{"formula": "intermetallic ZrTiSn", "sg": "P4/nmm", "xc": "PET-OMAD-S (machine-learned potential)", "energy of formation [eV/atom]": -0.52}
{"formula": "Bi3As5Te6", "sg": "Pm", "xc": "DFT-PBEsol", "energy of formation [eV/atom]": -0.03}